GdCo4B4 (P4_2/n) / a learned potential, at 300 K with vibrations, on a structure that the potential relaxed and DFT didn't / MLIP atomic volume at 300 K with phonon contributions 10.27 Å³ per atom